First-principles data

PBEsol run on SrAu2Ge2 [P4/nmm], (110) surface, 4.4 Å film finished: surface energy σ = 0.83 J/m^2